Computed values

| formula | space group | functional | result |
|---|---|---|---|
| tetragonal PbTiO3 | P4mm | MS2 | harmonic mean of the directional hole effective masses 0.470 m_0 |
| Al3As2InP2 | Pmm2, #25 | DFT (PBE) | electron effective mass m* 0.31 m_0 |